{"compound": "NaC3H2O3N3·H2O", "space_group": "No. 2", "system": "electrons in the conduction band", "method": "HSE06 with spin–orbit coupling", "remark": "The electrons are so heavy that they may hop rather than move in bands, which the calculation assumes", "highest power factor over relaxation time (300 K) [×10¹⁰ W/(m K² s)]": 5.1, "highest power factor over relaxation time (600 K) [×10¹⁰ W/(m K² s)]": 6.4, "highest power factor over relaxation time (900 K) [×10¹⁰ W/(m K² s)]": 7.2}
{"compound": "rhombohedral BiI3", "system": "holes in the valence band", "method": "HSE06 with spin–orbit coupling", "highest power factor over relaxation time (300 K) [×10¹⁰ W/(m K² s)]": 15, "highest power factor over relaxation time (600 K) [×10¹⁰ W/(m K² s)]": 18, "highest power factor over relaxation time (900 K) [×10¹⁰ W/(m K² s)]": 19}
{"compound": "HgIn2Se4", "space_group": "I-4", "system": "holes", "method": "r²SCAN with spin–orbit coupling", "remark": "The undoped crystal's own electrons and holes change the coefficient by 10 μV/K or more up to 10¹⁸ per cm³ at 900 K, and the second set's often at heavier doping and lower temperature too. Those values hang on the gap, and on giving electrons and holes the same relaxation time. r2SCAN usually makes a gap too narrow. HSE06 gives these bands a gap of 1.33 eV", "highest power factor over relaxation time (with a coefficient of at least 100 microvolt per K, 300 K) [×10¹⁰ W/(m K² s)]": 7.6}
{"compound": "AgScCr2O8", "space_group": "No. 119", "system": "electrons in the conduction band", "method": "r²SCAN with spin–orbit coupling", "remark": "The undoped crystal's own electrons and holes change the coefficient by 10 μV/K or more up to 10¹⁹ per cm³ at 900 K, and the second set's often at heavier doping and lower temperature too. Those values hang on the gap, and on giving electrons and holes the same relaxation time. r2SCAN usually makes a gap too narrow. HSE06 gives these bands a gap of 1.73 eV", "highest power factor over relaxation time (300 K) [×10¹⁰ W/(m K² s)]": 4.7, "highest power factor over relaxation time (600 K) [×10¹⁰ W/(m K² s)]": 13, "highest power factor over relaxation time (900 K) [×10¹⁰ W/(m K² s)]": 22}
{"compound": "Y2ScIn3Se6", "space_group": "No. 12", "system": "electrons in the conduction band", "method": "r²SCAN with spin–orbit coupling", "remark": "The undoped crystal's own electrons and holes change the coefficient by 10 μV/K or more up to 10¹⁸ per cm³ at 600 K and up to 10¹⁹ at 900 K, and the second set's often at heavier doping and lower temperature too. Those values, of which some even have their sign reversed, hang on the gap, and on giving electrons and holes the same relaxation time. r2SCAN usually makes a gap too narrow. HSE06 gives these bands a gap of 0.95 eV", "highest power factor over relaxation time (300 K) [×10¹⁰ W/(m K² s)]": 25, "highest power factor over relaxation time (600 K) [×10¹⁰ W/(m K² s)]": 41, "highest power factor over relaxation time (900 K) [×10¹⁰ W/(m K² s)]": 53}
{"compound": "FeSi-type RhGe", "system": "holes in the valence band", "method": "r²SCAN with spin–orbit coupling", "remark": "The undoped crystal's own electrons and holes change the coefficient by 10 μV/K or more up to 10²¹ per cm³ at 300 K, up to 10²¹ at 600 K and up to 10²¹ at 900 K, and the second set's often at heavier doping and lower temperature too. Those values hang on the overlap, and on giving electrons and holes the same relaxation time. HSE06 gives these bands no gap", "highest power factor over relaxation time (300 K) [×10¹⁰ W/(m K² s)]": 11, "highest power factor over relaxation time (600 K) [×10¹⁰ W/(m K² s)]": 20, "highest power factor over relaxation time (900 K) [×10¹⁰ W/(m K² s)]": 16}
{"compound": "SrSn3Se4", "space_group": "Pm", "system": "electrons", "method": "r²SCAN with spin–orbit coupling", "remark": "The undoped crystal's own electrons and holes change the coefficient by 10 μV/K or more up to 10¹⁸ per cm³ at 900 K, and the second set's often at heavier doping and lower temperature too. Those values hang on the gap, and on giving electrons and holes the same relaxation time. r2SCAN usually makes a gap too narrow. HSE06 gives these bands a gap of 0.83 eV", "highest power factor over relaxation time (300 K) [×10¹⁰ W/(m K² s)]": 9.5, "highest power factor over relaxation time (600 K) [×10¹⁰ W/(m K² s)]": 23, "highest power factor over relaxation time (900 K) [×10¹⁰ W/(m K² s)]": 43}
{"compound": "Bi2(SO4)3", "space_group": "No. 148", "system": "holes in the valence band", "method": "r²SCAN with spin–orbit coupling", "remark": "The holes are so heavy that they may hop rather than move in bands, which the calculation assumes", "highest power factor over relaxation time (300 K) [×10¹⁰ W/(m K² s)]": 7.2, "highest power factor over relaxation time (600 K) [×10¹⁰ W/(m K² s)]": 7.6, "highest power factor over relaxation time (900 K) [×10¹⁰ W/(m K² s)]": 8.5}
{"compound": "zinc-blende ZnSe", "space_group": "F-43m", "system": "electrons", "method": "HSE06 with spin–orbit coupling", "highest power factor over relaxation time (300 K) [×10¹⁰ W/(m K² s)]": 1.5, "highest power factor over relaxation time (600 K) [×10¹⁰ W/(m K² s)]": 4.0, "highest power factor over relaxation time (900 K) [×10¹⁰ W/(m K² s)]": 7.2}
{"compound": "CaZrGeO5", "space_group": "P-1", "system": "electrons", "method": "r²SCAN with spin–orbit coupling", "highest power factor over relaxation time (300 K) [×10¹⁰ W/(m K² s)]": 3.1, "highest power factor over relaxation time (600 K) [×10¹⁰ W/(m K² s)]": 8.1, "highest power factor over relaxation time (900 K) [×10¹⁰ W/(m K² s)]": 14}
{"compound": "cubic CsPbCl3", "system": "holes in the valence band", "method": "HSE06 with spin–orbit coupling", "highest power factor over relaxation time (300 K) [×10¹⁰ W/(m K² s)]": 1.6, "highest power factor over relaxation time (600 K) [×10¹⁰ W/(m K² s)]": 4.4, "highest power factor over relaxation time (900 K) [×10¹⁰ W/(m K² s)]": 8.2}
{"compound": "SrCu2SiSe4", "space_group": "No. 23", "system": "holes in the valence band", "method": "r²SCAN with spin–orbit coupling", "remark": "The undoped crystal's own electrons and holes change the coefficient by 10 μV/K or more up to 10¹⁸ per cm³ at 900 K, and the second set's often at heavier doping and lower temperature too. Those values hang on the gap, and on giving electrons and holes the same relaxation time. r2SCAN usually makes a gap too narrow. HSE06 gives these bands a gap of 1.31 eV", "highest power factor over relaxation time (300 K) [×10¹⁰ W/(m K² s)]": 2.8, "highest power factor over relaxation time (600 K) [×10¹⁰ W/(m K² s)]": 7.5, "highest power factor over relaxation time (900 K) [×10¹⁰ W/(m K² s)]": 13}